DFT results

formula & symmetry & theory & remark & formation energy [eV/atom] \\
\hline
GeSi2C3 & P3m1 & LDA & doubtful: it includes the strain energy of another functional's geometry & 0.56 \\
CuInNCl & R3m & optB88-vdW & - & -0.16 \\
Ti5Al2C3 MAX phase & - & PET-OMAD-S (machine-learned potential) & - & -0.81 \\
Al2PAs & Pmn21 & LDA & - & -0.54 \\